LAK on r²SCAN geometries gives an In atom (neighbours O at 2.09, 2.15, 2.19, 2.19 and 2.30 Å; H at 1.83 Å; nearest metal Ga at 3.00 Å; 1.83 Å from the defect) at an O vacancy holding two H (charge 0; as two H on metals; the missing O was bonded to 1 In, 1 Ga and 2 Zn; nearest metals Zn at 1.9 Å, Zn at 2.0 Å, In at 2.2 Å, Ga at 2.3 Å and Ga at 3.6 Å) in amorphous mixed oxide of indium, gallium and zinc in the atomic proportions 1:4:1 (remark: such values missed their lab check, which had only other elements; a learned potential made the glass; includes a lasting rearrangement of the glass) a quadrupole coupling C_Q of ¹¹⁵In of -131 MHz and a field-gradient asymmetry η of 0.53. HSE06 ΔSCF gives a Hf atom (bonded to 5 O at 1.89 to 2.17 Å; 3.2 Å from the defect's centre; 2.2 Å into the amorphous HfO2 from the interface) at an O vacancy with 2 La in place of 2 Hf beside it (charge +2; 1.5 Å into the amorphous HfO2 from the interface) in a stack of bilayer of a-HfO2 on top of a-In2O3 (remark: atoms' shifts narrowly missed their lab check; one small model of the interface; includes a wider rearrangement of the stack; the frozen core made Hf's shifts 21% too large in test molecules) a core-level Hf 4f binding-energy shift (relative to the same atom without the defect) of -0.03 eV. ωB97M-V/SMD//B3LYP-D4 gives the aqueous cleavage of the Ge-H bond of GeH2(GeH3)-H (a cluster model of germanium) by F⁻ with NH4⁺ (3 further explicit waters, etchant at 1 mol/L, its parts already together, direct path with no adduct) (remark: this method missed its lab check; ωB97M-V's barriers for Ge and SiGe are far above those from measured etch rates) a Gibbs energy barrier at 25 °C (largest rise from the reactants or any minimum reached first) of 146.5 kJ/mol and a log10 of the Eyring rate per bond in s⁻¹ (25 °C, 1 mol/L of preassociated etchant) of -12.9. r²SCAN+rVV10 predicts that SiH3(NMe2) adsorbed on bare Ni(100) (coverage 1.04 per nm², reacted: split into SiC2H6N (on Ni) and 3 × H (on Ni), 3 Si-H bonds opened) has a shortest bond from adsorbate Si to surface Ni of 2.21 Å and a shortest bond from adsorbate H to surface Ni of 1.77 Å. HSE06 ΔSCF on r²SCAN geometries predicts that the vacancy-yttrium pair (V_O–Y_Ge) in alpha-quartz GeO2 (charge +1, atom: O with 1 Ge at 1.71 Å and 1 Y at 2.07 Å, 2.1 Å from the defect) (remark: such values missed their lab check) has a core-level O 1s binding-energy shift (relative to the perfect crystal) of -1.15 eV. PBEsol on HSE06 geometries predicts that the magnesium-iron pair (Mg_Ga–Fe_Ga) in wurtzite GaN (charge 0, spin 2, about Cs symmetry, nucleus: Ga with 4 N at 1.93 to 1.96 Å, 3.2 Å from the atom with the most spin, mean of 2 alike) (remark: the isotropic part lacks core polarization) has an isotropic ⁶⁹Ga hyperfine coupling a of 17.9 MHz and an axial ⁶⁹Ga hyperfine coupling b (A∥ = a + 2b) of 2.76 MHz. DD-PBE0 on r²SCAN geometries predicts that Ti dissolved interstitially in amorphous silicon nitride SiN:H with 20% H (charge +1, mean over cells) (remark: not checked against measurements; the glass is a bond-switching model; charge or spin leaves the guest in some cells; a lower path may be missing) has a barrier to migrate 10 Å from its lowest site of 3.60 eV. harmonic transition-state theory on RPBE//rev-vdW-DF2 predicts that the reaction Ir(Me-amd)(CO)2* → Ir(Me-amd)(CO)* + CO* on Ir(111) precovered with 11.2 Al per nm² (1.61 nm² cell, Me-amd: N,N'-dimethylacetamidinate) (remark: the barrier may be far too high, as the path may not begin at the reactant's lowest pose; the surface itself rearranges; the search may have missed a lower arrangement of the layer; may be too fast, as any rise to the separated fragments isn't counted) has a log10 of the reaction probability per collision from the gas (300 °C) of -4.3. HSE predicts that Zn/Mo co-substituted wurtzite GaN with cation-site fractions of 37.5% Zn and 12.5% Mo (stress-free, one quasi-random Ga24Zn18Mo6N48 cell) (remark: not checked against measurements; only r2SCAN+rVV10 found the lowest electronic state) has a static permittivity perpendicular to c (at fixed strain) of 13.45 and a static permittivity along c (at fixed strain) of 18.03. harmonic transition-state theory on RPBE//rev-vdW-DF2 gives Ta(CH3O)2(NH2)* + H* → Ta(CH3O)(NH2)* + CH3OH* on the N-terminated ε-TaN(10-11) surface (remark: probably too high; only an estimate, as no saddle converged) a log10 of the forward rate constant in s⁻¹ (200 °C, per site at unit coverages) of -1.0, a log10 of the forward rate constant in s⁻¹ (300 °C, per site at unit coverages) of 1.8, a log10 of the forward rate constant in s⁻¹ (400 °C, per site at unit coverages) of 3.8 and a log10 of the backward rate constant in s⁻¹ (300 °C, per site at unit coverages) of 10.9. PBEsol on r²SCAN geometries gives the Si recoil in SiGe (F-43m) (bonded to 4 Ge, 144-atom cell at 0 K, kicked along [-1 0.15 0.55], 46° from pointing at a bonded neighbour, on a line that passes 1.1 Å from the Ge atom 4.5 Å ahead, one trajectory after a recoil of 29.7 eV) (remark: not checked against measurements) a potential energy over the perfect crystal's (at the trajectory's highest frame) of 20.21 eV. r²SCAN gives an O atom (bonded to 1 In and 2 Ga at 1.86 to 2.19 Å) in amorphous In-Ga oxide (In:Ga = 1:1) (defect-free, quenched sample 7) (remark: such values missed their lab check; a learned potential made the glass) a quadrupole coupling C_Q of ¹⁷O of 6.36 MHz and a field-gradient asymmetry η of 0.40.